First-principles data

Within HSE06-D3(BJ)//r2SCAN+rVV10, MoOF4 adsorbed on a full inhibitor layer of (dimethylamino)trimethylsilane (bound by SiMe3(NMe2) + H* → SiC3H9* + C2H7N; 2.7 per nm²), less one molecule per cell, on amorphous Al2O3 with 7.2×10¹⁴ OH/cm² (1.11 nm² cell) (remark: not checked against measurements; one patch of a glass that a learned potential made; the slab has a lower form) is found to have a molecular adsorption energy (negative if bound) of -1.47 eV.